a-Ge13Se50Te37 by DFT (r2SCAN) (remark: a learned potential made the glass) -> ε(0) 17.6
a-ZrLaHfOxNy (Zr:La:Hf = 37:36:27, O:N = 90:10) by DFT (r2SCAN) (remark: a learned potential made the glass) -> ε(0) 22.9